Computed values

Within r2SCAN meta-GGA, RuRh2Ga3 (P-3m1) is found to have a formation energy of -0.6 eV/atom.